Within r²SCAN, ZnCa5O6 (No. 12) is found to have an electronic permittivity by r2SCAN of 3.74.